| Compound | Symmetry | System | Theory | Remark | Result | lab value |
|---|---|---|---|---|---|---|
| Zr2As | I4/mmm | at 8 GPa | DFT (r2SCAN) | without LO-TO splitting | top optical phonon 288 cm-1 | - |
| Sr$_{2}$CdO$_{3}$ | Immm | - | MACE-MPA-0 (machine-learned potential) | - | bulk modulus 79 GPa | - |
| BeCdZn$_{2}$S$_{4}$ | R3m | +3% biaxial (0001) strain at constant perpendicular cell length | TPSS | - | calculated smallest direct gap 1.907 eV | - |
| Zn$_{5}$S$_{4}$Te | R3m | under 4.5 GPa | SevenNet-0+D3(BJ) (machine-learned potential) | - | volume 20 Å³/atom | - |
| RbInO$_{2}$ | R$\bar{3}$m | - | MACE-MPA-0 (machine-learned potential) | - | lowest optical phonon at the zone centre (negative if imaginary) 73.25 cm⁻¹ | - |
| TiFe2Co2Au | Imm2 | +1% biaxial strain in the (001) plane | DFT (LDA) | doubtful | net moment 1.1 μB/atom | - |
| CuZnGa | P$\bar{6}$2m | - | PET-OMat-S (machine-learned potential) | - | volume 14 Å³/atom | - |
| zinc blende BeSe | F$\bar{4}$3m | +1.2% biaxial strain parallel to (111) | CAM-B3LYP | - | volume 17 Å³/atom | - |
| ZnHfO$_{3}$ | R3c | uniaxial [1$\bar{1}$00] strain of -0.75% | DFT (r2SCAN) | - | mean transverse strain 0.244 % | - |
| alpha-CaF$_{2}$ | - | uniaxial [111] strain of -1.5% | G0W0+BSE | - | binding energy of the lowest direct exciton 1.315 eV; energy of the lowest bright exciton 9.783 eV; refractive index at 589 nm with excitons 1.522 | unstrained CaF2 (Fm-3m): exciton binding energy = 1 eV (single crystal, from exciton peak to conduction band bottom, spectra accuracy about 0.6 eV, X-ray emission/quantum yield spectra), refractive index = 1.4 (at 4000 nm) |
| Pt$_{2}$AuCu | P4/mmm | - | PET-OMat-S (machine-learned potential) | - | lowest optical phonon at the zone centre (negative if imaginary) 86.53 cm⁻¹ | - |
| RbBe$_{2}$F$_{5}$ | C2 | - | DFT (PBEsol) | - | static permittivity 5 | - |
| InGaSbAs | Cc | - | r²SCAN+SOC | - | energy of formation -0.3 eV/atom | - |
| Rb$_{3}$K$_{3}$Hg$_{3}$Te$_{2}$Se | Imm2 | under 2 GPa | hybrid DFT (HSE06) | - | calculated band gap 2.5 eV | - |
| Y$_{2}$ScPt$_{6}$Pd$_{3}$ | C2/m | -0.75% biaxial strain parallel to (010) | DFT (r2SCAN) | - | volume 17 Å³/atom | - |
| BaSr3Mg2P4 | Cm | - | hybrid DFT (HSE06) | - | calculated band gap 1.9 eV | - |
| K$_{2}$TlInI$_{4}$ | P2/m | - | GAM | - | mean electron mass 0.40 m_e | - |
| In$_{2}$Ga$_{4}$P$_{3}$Sb$_{3}$ | P3m1 | - | PET-OMat-S (machine-learned potential) | - | energy of formation -0.2 eV/atom | - |
| cubic spinel Ge$_{3}$N$_{4}$ | - | - | r²SCAN+SOC | - | volume 10 Å³/atom | - |
| Mg$_{2}$LaPt$_{2}$ | I4/mmm | - | DFT (r2SCAN) | - | resistivity times mean free path, ρλ (along c) 11.90 10⁻¹⁶ Ω m² | - |
| TlPF$_{4}$ | C2 | - | AFQMC | - | cohesive energy 3.749 eV/atom | - |
| IrPtSn4 | P4/mmm | - | DFT (PBEsol) | - | bulk modulus 120 GPa | - |
| Mn$_{3}$VSe$_{8}$ | P$\bar{3}$m1 | - | vdW-DF-cx | - | calculated band gap 0.0 eV | - |
| LiTi2IO6 | R3 | - | DFT (PBEsol) | - | energy of formation -2.1 eV/atom | - |